Crystal; Symmetry; System; Functional; Remark; Result
AlGa2Mg3; #72; -; rev-vdW-DF2; -; average DOS within approximately ±0.4 eV of the Fermi level 0.328 states/eV per atom
TiAu3Zn2; P4/mmm; -; WC; -; "average DOS within approximately ±0.2 eV of the Fermi level 0.485 states/eV per atom; spin polarization near the Fermi level 6.34 %; largest on-site spin moment 0.776 Bohr magnetons"
Sc4Y3N7; #107; -; rVV10; doubtful: it includes the strain energy of another functional's geometry; E_f -1.89 eV per atom
(010)-oriented ordered PbSnSe0.5Te1.5 surface; #12; 4.4 Å thin film; HISS; -; theoretical bandgap 1.53 eV
ordered Ga0.75Al0.25Sb; #38; Sn on the Sb site (next to 4 Ga), substitution level 1/16; SevenNet-0 (machine-learned potential); -; substitutional energy 0.39 eV
B2NP; #160; -; DFT-r2SCAN; -; "a-axis lattice constant 2.915 Å; c 28.54 Å"
Zr4Ru; I4/m; neutral Zr vacancy, 25-atom cell; N12; -; average DOS within approximately ±0.4 eV of the Fermi level 1.113 states/eV per atom
(100)-oriented Ni2Co4Ru surface; #107; 6.3 Å thin film; BEEF-vdW; doubtful: the cells may differ in a second way, such as a distortion that only some of them made, so their differences needn't come from the stated change; "average DOS within approximately ±0.2 eV of the Fermi level 1.280 states/eV per atom; spin polarization near the Fermi level -49.80 %; largest on-site spin moment 1.878 Bohr magnetons"
ZrNbRuC; P-6m2; -; DFT-HSE06; -; theoretical bandgap 0.00 eV
La2Ir3PdAl4; P-4m2; Pt substituting for Pd, 1 in 4; TM; doubtful: it includes the strain energy of another functional's geometry; substitutional energy -0.53 eV
(101)-oriented Ir2BaB2 surface; #139; 3.7 Å thin film; DFT-HSE06; doubtful: it includes the strain energy of another functional's geometry; E_surf 1.51 J/m2
FeNb4Ta3; #123; neutral missing Nb atom (8-fold site), 32 atoms per supercell; DFT-PBEsol; -; "average DOS within approximately ±0.4 eV of the Fermi level 1.053 states/eV per atom; spin polarization near the Fermi level 3.57 %; largest on-site spin moment 1.093 Bohr magnetons"